Relaxed structures from a DFT study of interstitial Cu at the Frank partial of vacancy type in Si (Fd-3m)

They can include metastable forms and reference structures, such as a clean host or a free molecule. Learned potentials proposed many of the starting structures, and made any amorphous part.

The defect in the dipole's cell (CuSi616, charge +1), relaxed in r2SCAN:
617
Lattice="21.269 -20.057 -2.2998 19.0102 20.057 1.6686 0 0 15.3992" pbc="T T T"
Si 31.877 -7.053 -0.557
Si 34.052 -6.047 -0.591
Si 34.062 -3.653 -0.615
Si 29.74 -3.258 -0.583
Si 36.295 -2.787 -0.623
Si 27.487 -6.823 -0.452
Si 23.002 -13.383 -0.364
Si 23.029 -11.031 -0.368
Si 29.72 -10.591 -0.45
Si 25.26 -10.162 -0.398
Si 25.286 -7.803 -0.397
Si 20.733 -7.299 -0.358
Si 27.512 -4.442 -0.409
Si 18.587 -1.135 -0.368
Si 18.447 -17.276 -0.342
Si 20.72 -16.522 -0.35
Si 20.747 -14.172 -0.344
Si 16.19 -13.324 -0.306
Si 16.2 -10.961 -0.297
Si 18.482 -10.343 -0.332
Si 18.494 -8.024 -0.338
Si 14.018 -6.884 -0.296
Si 20.716 -4.993 -0.349
Si 14.033 -4.55 -0.331
Si 16.338 -4.171 -0.345
Si 22.914 -4.212 -0.348
Si 22.715 -1.935 -0.28
Si 11.762 -9.719 -0.198
Si 11.729 -7.331 -0.167
Si 24.809 -1.09 -0.177
Si 7.363 -6.055 -0.088
Si 9.664 -2.887 -0.051
Si 24.827 1.175 -0.11
Si 7.396 -3.637 -0.046
Si 2.827 -0.38 0.039
Si 7.315 0.441 0.127
Si 27.106 1.4 0.068
Si 9.55 -0.347 0.238
Si 30.752 0.371 1.113
Si 32.984 -0.427 1.193
Si 32.944 -2.864 1.317
Si 13.174 -1.369 1.274
Si 39.712 -0.378 1.3
Si 37.465 0.397 1.276
Si 30.74 -6.339 1.38
Si 30.782 -3.915 1.403
Si 15.451 -1.138 1.432
Si 30.626 2.915 1.372
Si 32.897 3.655 1.363
Si 32.925 6.074 1.404
Si 26.375 -13.253 1.534
Si 26.401 -10.876 1.523
Si 28.58 -9.875 1.48
Si 28.619 -7.482 1.479
Si 24.124 -7.138 1.538
Si 26.312 -3.863 1.538
Si 15.425 1.128 1.53
Si 28.556 7.35 1.483
Si 28.524 9.738 1.514
Si 21.869 -17.285 1.572
Si 24.127 -16.486 1.565
Si 17.324 -14.124 1.611
Si 24.147 -14.123 1.558
Si 19.602 -13.422 1.586
Si 19.625 -11.084 1.588
Si 21.88 -10.315 1.562
Si 15.11 -10.098 1.636
Si 21.896 -7.983 1.561
Si 15.105 -7.754 1.623
Si 17.394 -7.245 1.59
Si 17.411 -4.947 1.582
Si 24.12 -4.812 1.557
Si 19.627 -4.226 1.579
Si 12.965 -3.657 1.592
Si 19.588 -1.921 1.571
Si 21.725 -1.144 1.642
Si 17.532 1.951 1.605
Si 26.266 6.907 1.612
Si 21.804 10.358 1.646
Si 24.085 10.978 1.612
Si 24.099 13.34 1.621
Si 12.837 -10.65 1.708
Si 26.073 -1.575 1.71
Si 21.687 1.155 1.683
Si 17.355 4.23 1.677
Si 23.941 4.198 1.662
Si 12.774 4.424 1.736
Si 26.247 4.574 1.65
Si 19.554 5.008 1.669
Si 19.548 7.314 1.674
Si 14.994 7.81 1.711
Si 21.786 8.04 1.653
Si 15.029 10.169 1.712
Si 17.257 11.044 1.683
Si 17.289 13.396 1.679
Si 19.544 14.188 1.659
Si 19.573 16.538 1.665
Si 21.846 17.293 1.657
Si 8.416 -7 1.82
Si 10.66 -6.372 1.783
Si 10.662 -3.953 1.833
Si 23.826 1.931 1.794
Si 12.805 6.802 1.751
Si 10.572 10.599 1.766
Si 3.984 -3.552 1.907
Si 6.253 -2.802 1.896
Si 4.001 2.803 1.94
Si 10.693 3.149 1.929
Si 6.235 3.664 1.932
Si 6.245 6.059 1.907
Si 8.423 7.06 1.874
Si 6.201 -0.388 2.026
Si 27.683 0.132 2.033
Si 3.965 0.409 1.976
Si 10.565 0.683 2.219
Si 29.716 -0.67 2.959
Si 12.601 -0.119 3.141
Si 34.095 0.406 3.144
Si 34.071 -3.653 3.245
Si 36.301 -2.787 3.229
Si 36.331 -0.393 3.191
Si 31.878 -7.06 3.304
Si 34.052 -6.048 3.262
Si 29.583 -3.132 3.265
Si 34.04 2.82 3.271
Si 36.31 3.569 3.259
Si 29.623 3.975 3.337
Si 31.871 7.019 3.345
Si 29.719 -10.591 3.4
Si 27.481 -6.792 3.416
Si 27.508 -4.415 3.44
Si 16.442 -1.902 3.379
Si 14.216 1.584 3.449
Si 29.627 6.394 3.383
Si 18.448 -17.276 3.508
Si 20.721 -16.522 3.5
Si 20.747 -14.172 3.506
Si 23.003 -13.382 3.486
Si 16.19 -13.324 3.544
Si 23.031 -11.03 3.482
Si 18.483 -10.343 3.518
Si 25.259 -10.157 3.454
Si 18.496 -8.024 3.511
Si 25.29 -7.798 3.455
Si 20.735 -7.299 3.491
Si 20.724 -4.993 3.497
Si 14.032 -4.55 3.519
Si 16.336 -4.172 3.506
Si 22.925 -4.215 3.491
Si 18.581 -1.134 3.486
Si 18.535 1.165 3.534
Si 25.177 7.773 3.542
Si 25.175 10.117 3.529
Si 27.448 10.668 3.457
Si 16.201 -10.961 3.552
Si 14.018 -6.884 3.554
Si 22.747 -1.936 3.559
Si 24.854 -1.111 3.626
Si 20.676 1.939 3.598
Si 27.32 3.679 3.573
Si 13.972 3.87 3.637
Si 20.647 4.245 3.59
Si 16.16 4.822 3.612
Si 22.863 4.968 3.587
Si 16.16 7.149 3.628
Si 22.887 7.265 3.576
Si 18.386 7.997 3.603
Si 18.407 10.33 3.603
Si 13.889 10.888 3.643
Si 20.66 11.1 3.576
Si 13.92 13.265 3.633
Si 20.689 13.438 3.579
Si 16.146 14.138 3.608
Si 22.966 14.141 3.554
Si 16.169 16.501 3.601
Si 18.425 17.302 3.593
Si 11.761 -9.719 3.651
Si 11.729 -7.331 3.683
Si 24.829 1.155 3.729
Si 11.67 7.496 3.688
Si 11.71 9.885 3.685
Si 7.363 -6.055 3.762
Si 7.397 -3.636 3.803
Si 9.665 -2.886 3.799
Si 9.55 3.896 3.848
Si 9.563 6.328 3.798
Si 2.827 -0.38 3.889
Si 0.58 0.395 3.865
Si 27.106 1.39 3.893
Si 7.37 2.878 3.86
Si 7.316 0.441 3.977
Si 9.55 -0.347 4.088
Si 30.742 0.366 4.933
Si 32.976 -0.425 5.04
Si 13.17 -1.368 5.125
Si 37.467 0.397 5.127
Si 30.727 -6.317 5.22
Si 30.745 -3.885 5.182
Si 32.924 -2.862 5.158
Si 39.713 -0.378 5.151
Si 30.625 2.907 5.216
Si 32.895 3.654 5.212
Si 28.582 -9.875 5.332
Si 28.621 -7.486 5.326
Si 15.447 -1.138 5.282
Si 32.925 6.073 5.253
Si 28.555 7.35 5.332
Si 21.87 -17.285 5.422
Si 24.127 -16.486 5.415
Si 24.147 -14.123 5.408
Si 19.601 -13.422 5.436
Si 26.375 -13.252 5.384
Si 19.626 -11.084 5.438
Si 26.401 -10.875 5.373
Si 21.879 -10.315 5.412
Si 21.896 -7.982 5.411
Si 17.395 -7.244 5.439
Si 24.123 -7.136 5.387
Si 17.414 -4.947 5.43
Si 24.119 -4.809 5.405
Si 19.632 -4.227 5.425
Si 26.306 -3.856 5.385
Si 12.964 -3.657 5.442
Si 19.6 -1.922 5.415
Si 15.423 1.127 5.378
Si 28.524 9.738 5.364
Si 17.324 -14.124 5.46
Si 15.11 -10.098 5.485
Si 15.106 -7.754 5.473
Si 21.742 -1.148 5.479
Si 21.69 1.152 5.53
Si 17.529 1.952 5.453
Si 17.354 4.23 5.527
Si 23.944 4.189 5.508
Si 26.248 4.57 5.496
Si 19.553 5.009 5.518
Si 26.266 6.904 5.46
Si 19.547 7.315 5.523
Si 21.785 8.044 5.502
Si 21.803 10.361 5.496
Si 17.256 11.044 5.533
Si 24.085 10.979 5.462
Si 24.1 13.341 5.471
Si 17.289 13.396 5.53
Si 19.544 14.188 5.509
Si 19.573 16.538 5.516
Si 21.846 17.293 5.507
Si 12.837 -10.65 5.558
Si 10.659 -6.373 5.633
Si 26.067 -1.568 5.551
Si 23.831 1.919 5.632
Si 12.774 4.424 5.586
Si 12.804 6.802 5.601
Si 14.994 7.81 5.562
Si 15.029 10.169 5.563
Si 10.574 10.595 5.619
Si 8.416 -7 5.67
Si 10.662 -3.953 5.683
Si 6.254 -2.802 5.745
Si 8.422 7.061 5.724
Si 3.985 -3.552 5.757
Si 3.965 0.409 5.826
Si 4.001 2.803 5.79
Si 10.693 3.15 5.78
Si 6.235 3.664 5.782
Si 6.245 6.059 5.757
Si 6.201 -0.388 5.876
Si 27.682 0.134 5.868
Si 10.565 0.684 6.07
Si 29.719 -0.667 6.796
Si 36.328 -0.393 7.039
Si 12.601 -0.119 6.993
Si 34.092 0.406 6.989
Si 31.869 -7.047 7.144
Si 34.046 -6.044 7.11
Si 34.058 -3.65 7.086
Si 29.593 -3.134 7.094
Si 36.293 -2.786 7.076
Si 34.039 2.82 7.119
Si 36.309 3.569 7.108
Si 16.444 -1.902 7.226
Si 29.624 3.972 7.181
Si 29.627 6.392 7.231
Si 31.871 7.019 7.194
Si 20.721 -16.522 7.35
Si 23.003 -13.381 7.336
Si 23.031 -11.029 7.331
Si 29.718 -10.588 7.252
Si 25.26 -10.156 7.303
Si 25.292 -7.797 7.303
Si 20.734 -7.299 7.34
Si 27.482 -6.791 7.262
Si 20.723 -4.993 7.347
Si 27.515 -4.415 7.279
Si 22.923 -4.215 7.338
Si 18.584 -1.135 7.328
Si 14.217 1.583 7.299
Si 27.448 10.668 7.306
Si 18.448 -17.275 7.357
Si 20.747 -14.171 7.356
Si 16.19 -13.323 7.393
Si 16.201 -10.961 7.402
Si 18.482 -10.343 7.368
Si 18.495 -8.024 7.361
Si 14.018 -6.884 7.403
Si 14.033 -4.55 7.368
Si 16.338 -4.172 7.354
Si 22.745 -1.937 7.407
Si 18.532 1.165 7.381
Si 20.672 1.939 7.441
Si 27.321 3.679 7.421
Si 20.647 4.244 7.438
Si 22.863 4.967 7.429
Si 22.887 7.264 7.422
Si 25.176 7.772 7.39
Si 25.175 10.116 7.379
Si 20.661 11.1 7.427
Si 20.69 13.438 7.429
Si 22.966 14.141 7.404
Si 18.427 17.302 7.444
Si 11.762 -9.719 7.5
Si 11.729 -7.331 7.533
Si 24.85 -1.109 7.462
Si 13.973 3.869 7.486
Si 16.16 4.822 7.462
Si 16.161 7.149 7.478
Si 11.67 7.495 7.54
Si 18.386 7.997 7.453
Si 11.71 9.884 7.538
Si 18.408 10.329 7.453
Si 13.889 10.888 7.494
Si 13.92 13.264 7.485
Si 16.146 14.138 7.459
Si 16.171 16.501 7.454
Si 7.363 -6.055 7.612
Si 9.664 -2.887 7.649
Si 24.829 1.156 7.576
Si 9.562 6.33 7.649
Si 7.396 -3.637 7.654
Si 2.828 -0.38 7.739
Si 0.581 0.395 7.715
Si 27.106 1.39 7.729
Si 7.369 2.878 7.71
Si 9.549 3.897 7.698
Si 7.315 0.441 7.827
Si 9.549 -0.347 7.938
Si 30.745 0.367 8.772
Si 32.978 -0.425 8.888
Si 30.74 -3.882 9.024
Si 32.922 -2.861 9.008
Si 13.174 -1.369 8.974
Si 39.712 -0.378 9
Si 37.466 0.398 8.976
Si 30.726 -6.314 9.069
Si 15.452 -1.138 9.131
Si 30.626 2.908 9.063
Si 32.895 3.655 9.06
Si 32.925 6.074 9.102
Si 26.374 -13.251 9.234
Si 26.401 -10.873 9.223
Si 28.58 -9.87 9.183
Si 28.617 -7.478 9.177
Si 24.123 -7.137 9.235
Si 26.309 -3.866 9.226
Si 15.425 1.127 9.229
Si 28.555 7.351 9.179
Si 28.524 9.739 9.213
Si 21.87 -17.285 9.272
Si 24.127 -16.486 9.265
Si 17.325 -14.123 9.31
Si 24.147 -14.122 9.257
Si 19.602 -13.422 9.285
Si 19.625 -11.083 9.287
Si 21.879 -10.315 9.261
Si 15.11 -10.098 9.335
Si 21.896 -7.983 9.26
Si 15.105 -7.754 9.323
Si 17.395 -7.245 9.289
Si 17.413 -4.947 9.28
Si 24.119 -4.811 9.252
Si 19.631 -4.227 9.274
Si 12.965 -3.657 9.291
Si 19.591 -1.921 9.262
Si 21.73 -1.146 9.32
Si 17.532 1.95 9.304
Si 26.247 4.572 9.341
Si 26.266 6.906 9.309
Si 21.804 10.358 9.346
Si 24.085 10.978 9.312
Si 24.1 13.34 9.321
Si 12.837 -10.65 9.407
Si 26.084 -1.578 9.37
Si 21.68 1.154 9.376
Si 17.355 4.229 9.377
Si 23.941 4.2 9.354
Si 12.775 4.422 9.436
Si 19.554 5.008 9.367
Si 19.548 7.314 9.373
Si 14.995 7.808 9.411
Si 21.787 8.04 9.352
Si 15.03 10.168 9.412
Si 17.258 11.044 9.383
Si 17.291 13.396 9.379
Si 19.545 14.188 9.359
Si 19.576 16.538 9.365
Si 21.848 17.293 9.357
Si 8.416 -7.001 9.52
Si 10.66 -6.373 9.483
Si 10.662 -3.953 9.532
Si 23.816 1.932 9.465
Si 12.806 6.799 9.45
Si 10.57 10.604 9.466
Si 3.985 -3.552 9.607
Si 6.254 -2.802 9.596
Si 4.001 2.803 9.64
Si 10.694 3.148 9.629
Si 6.235 3.665 9.632
Si 6.245 6.06 9.607
Si 8.422 7.062 9.575
Si 6.201 -0.388 9.726
Si 27.689 0.129 9.698
Si 3.965 0.409 9.676
Si 10.566 0.682 9.919
Si 29.721 -0.661 10.637
Si 12.602 -0.12 10.842
Si 34.092 0.407 10.837
Si 34.071 -3.651 10.926
Si 29.589 -3.13 10.944
Si 36.301 -2.786 10.922
Si 36.328 -0.392 10.889
Si 31.88 -7.061 10.979
Si 34.052 -6.047 10.956
Si 34.04 2.822 10.967
Si 36.31 3.57 10.957
Si 29.623 3.976 11.026
Si 31.871 7.019 11.043
Si 29.721 -10.595 11.096
Si 27.477 -6.784 11.115
Si 27.502 -4.401 11.137
Si 16.445 -1.902 11.077
Si 14.217 1.583 11.149
Si 29.625 6.396 11.079
Si 18.447 -17.276 11.207
Si 20.72 -16.522 11.2
Si 20.747 -14.172 11.205
Si 23.003 -13.381 11.185
Si 16.192 -13.321 11.243
Si 23.03 -11.029 11.181
Si 18.483 -10.342 11.217
Si 25.259 -10.155 11.153
Si 18.495 -8.023 11.211
Si 25.289 -7.795 11.153
Si 20.734 -7.298 11.189
Si 20.722 -4.992 11.197
Si 14.033 -4.55 11.218
Si 16.338 -4.171 11.204
Si 22.924 -4.215 11.185
Si 18.586 -1.135 11.181
Si 24.821 -1.088 11.235
Si 18.535 1.165 11.233
Si 25.177 7.771 11.241
Si 25.175 10.116 11.229
Si 27.448 10.667 11.156
Si 16.201 -10.96 11.252
Si 14.018 -6.885 11.253
Si 22.725 -1.938 11.251
Si 20.677 1.939 11.295
Si 27.319 3.686 11.269
Si 13.973 3.869 11.336
Si 20.647 4.245 11.289
Si 16.161 4.821 11.312
Si 22.864 4.965 11.282
Si 16.161 7.148 11.328
Si 22.888 7.262 11.274
Si 18.386 7.997 11.303
Si 18.408 10.329 11.303
Si 13.889 10.888 11.341
Si 20.661 11.099 11.277
Si 13.921 13.265 11.329
Si 20.69 13.438 11.279
Si 16.147 14.138 11.306
Si 22.966 14.141 11.254
Si 16.172 16.502 11.297
Si 18.427 17.302 11.291
Si 11.761 -9.719 11.351
Si 11.729 -7.331 11.383
Si 24.805 1.173 11.411
Si 11.671 7.493 11.386
Si 11.712 9.882 11.38
Si 7.363 -6.055 11.462
Si 7.397 -3.637 11.503
Si 9.665 -2.887 11.499
Si 27.08 1.392 11.537
Si 9.55 3.895 11.547
Si 9.564 6.326 11.496
Si 2.827 -0.38 11.589
Si 0.58 0.395 11.565
Si 7.37 2.877 11.559
Si 7.316 0.441 11.676
Si 9.55 -0.347 11.788
Si 30.739 0.397 12.597
Si 32.97 -0.421 12.733
Si 30.789 -3.918 12.83
Si 32.944 -2.862 12.847
Si 13.174 -1.369 12.824
Si 39.712 -0.378 12.85
Si 37.465 0.397 12.826
Si 30.744 -6.341 12.906
Si 30.63 2.927 12.909
Si 32.901 3.661 12.909
Si 28.583 -9.883 13.027
Si 28.628 -7.494 13.011
Si 15.451 -1.138 12.981
Si 32.927 6.078 12.952
Si 28.555 7.348 13.031
Si 21.869 -17.285 13.122
Si 24.127 -16.487 13.115
Si 24.147 -14.124 13.107
Si 19.601 -13.422 13.135
Si 26.375 -13.254 13.083
Si 19.625 -11.083 13.137
Si 26.401 -10.878 13.07
Si 21.879 -10.315 13.111
Si 21.893 -7.982 13.111
Si 17.395 -7.244 13.139
Si 24.122 -7.138 13.086
Si 17.413 -4.946 13.13
Si 24.094 -4.811 13.115
Si 19.631 -4.226 13.125
Si 26.281 -3.842 13.082
Si 12.965 -3.657 13.141
Si 19.597 -1.92 13.115
Si 15.425 1.127 13.079
Si 28.524 9.737 13.064
Si 17.324 -14.124 13.16
Si 15.111 -10.098 13.185
Si 15.106 -7.753 13.173
Si 25.893 -1.511 13.232
Si 21.738 -1.143 13.179
Si 21.688 1.156 13.231
Si 17.532 1.951 13.154
Si 17.355 4.229 13.227
Si 23.942 4.191 13.208
Si 26.247 4.568 13.196
Si 19.555 5.008 13.218
Si 26.266 6.903 13.16
Si 19.548 7.314 13.223
Si 21.786 8.041 13.202
Si 21.804 10.359 13.196
Si 17.257 11.044 13.232
Si 24.085 10.978 13.162
Si 24.1 13.34 13.171
Si 17.289 13.396 13.228
Si 19.544 14.188 13.208
Si 19.573 16.538 13.215
Si 21.845 17.293 13.207
Si 12.837 -10.649 13.258
Si 10.659 -6.373 13.333
Si 23.83 1.921 13.335
Si 12.774 4.424 13.286
Si 12.805 6.802 13.3
Si 14.994 7.809 13.261
Si 15.029 10.169 13.261
Si 10.575 10.594 13.31
Si 8.416 -7.001 13.37
Si 10.662 -3.953 13.382
Si 6.253 -2.802 13.445
Si 8.423 7.058 13.422
Si 3.984 -3.552 13.456
Si 3.965 0.409 13.525
Si 4.001 2.803 13.49
Si 10.694 3.149 13.479
Si 6.235 3.663 13.481
Si 6.245 6.058 13.455
Si 6.201 -0.388 13.575
Si 27.667 0.233 13.556
Si 10.566 0.683 13.769
Cu 27.959 -2.062 14.075
Si 29.785 -0.605 14.495
Si 36.326 -0.393 14.738
Si 12.602 -0.12 14.691
Si 34.088 0.405 14.687
Si 34.038 2.82 14.819
Si 36.309 3.569 14.808
Si 16.446 -1.902 14.927
Si 29.625 3.972 14.883
Si 29.627 6.393 14.932
Si 31.872 7.019 14.895
Si 14.217 1.584 14.999
Si 27.448 10.667 15.006
Si 18.535 1.165 15.083
Si 20.676 1.939 15.147
Si 27.32 3.687 15.125
Si 20.647 4.245 15.139
Si 22.865 4.964 15.133
Si 22.888 7.262 15.123
Si 25.177 7.771 15.091
Si 25.175 10.115 15.078
Si 20.661 11.1 15.126
Si 20.689 13.438 15.128
Si 22.966 14.141 15.104
Si 16.168 16.502 15.15
Si 18.425 17.302 15.143
Si 13.973 3.87 15.186
Si 16.161 4.822 15.162
Si 16.16 7.149 15.178
Si 11.67 7.496 15.238
Si 18.386 7.997 15.153
Si 11.71 9.885 15.233
Si 18.407 10.329 15.153
Si 13.889 10.888 15.192
Si 13.92 13.264 15.18
Si 16.146 14.138 15.157
Si 9.563 6.328 15.347
Si 0.581 0.395 15.414
Si 7.37 2.878 15.409
Si 9.55 3.896 15.397
